Computed values

r2SCAN+rVV10 run on W/o-Hf0.5Zr0.5O2/W stack in short circuit ((001)-oriented Pca2_1 film, (110)-oriented metal), 8 cation planes thick, ordered alloy, bcc W strained to fit the film, abrupt single-domain model, polarization counted from cubic fluorite, with Pt in place of the metal of the electrode's first plane at its top interface, at the bottom electrode (remark: this method missed its lab check; an electrode reconstructed; includes any change in the interface's bonding) finished: change in electron Schottky barrier height on polarization reversal (P away from minus toward the electrode) = -0.32 eV, λ_eff = -0.023 Å